Q: What does r2SCAN+rVV10 give for the cesium titanium zinc antimonide CsTi2ZnSb5 (Cmmm)?
A: The shear modulus is 14 GPa and the E is 37 GPa.

Task: estimate the r²SCAN result for Al2O3 (Pna21).
Answer: shear modulus 117 GPa and E 298 GPa
In experiments on Al2O3 (phase not stated), the shear modulus is 163.4 GPa and the Young's modulus is 390 GPa (filament).

Task: estimate the r²SCAN result for Lu6Hf3N10 (C2/m).
Answer: shear modulus 142 GPa and E 342 GPa

Task: estimate the r2SCAN+rVV10 result for the lanthanum selenide La4Se (P4/nmm).
Answer: shear modulus 25 GPa and E 62 GPa

Task: estimate the r2SCAN+rVV10 result for Pb4O3I2 (Pbam).
Answer: shear modulus 10 GPa and E 26 GPa

Q: What does r2SCAN+rVV10 give for the titanium platinum antimonide Ti3Pt4Sb4 (I-42m)?
A: The shear modulus is 51 GPa and the E is 136 GPa.

Task: estimate the r²SCAN result for CuMg2BS4 (Pmn21).
Answer: shear modulus 31 GPa and E 82 GPa

Task: estimate the r²SCAN result for D024 TiPd3 (P63/mmc).
Answer: shear modulus 89 GPa and E 232 GPa